Calculated properties

crystal; symmetry; case; functional; result
tetragonal Sc2Mg2Ru; I4/mmm, #139; 99Ru Mössbauer spectroscopy; r2SCAN; "isomer shift against Ru metal (Ru) 0.01 mm/s; quadrupole coupling (Ru) 0.48 mm/s; field gradient Vzz (Ru) 6.22 ×10²¹ V/m²; field gradient's asymmetry (Ru) 0.00"
NaTlUCl6; P-31c; -; r2SCAN+U; "field gradient Vzz (Cl) 4.00 ×10²¹ V/m²; field gradient's asymmetry (Cl) 0.62; quadrupole coupling size (Cl) 7.89 MHz; highest NQR line (Cl) 4.19 MHz"